First-principles data

With r²SCAN, we obtain for an O atom (neighbours Ga at 1.93 Å (which has 5 O), Ga at 2.09 Å (5 O), In at 2.14 Å (5 O); H at 1.77 Å; 1.78 Å from the defect) at an O vacancy holding one H (charge 0; as H on metal; the missing O was bonded to 1 In, 1 Ga and 1 Zn; nearest metals Ga at 1.6 Å, In at 1.8 Å, Ga at 2.6 Å, Ga at 3.5 Å and Ga at 3.6 Å) in amorphous InGaZnO4 (remark: not checked against measurements; a learned potential made the glass; the structure isn't a minimum in HSE06; this form is never the stable one in HSE06) a ¹⁷O a_iso of -35.9 MHz, a ¹⁷O hyperfine tensor eigenvalue closest to zero of -24.7 MHz, a principal value of A(¹⁷O) with the second-largest magnitude of -24.9 MHz and a largest-magnitude principal value of the ¹⁷O hyperfine tensor of -58.1 MHz.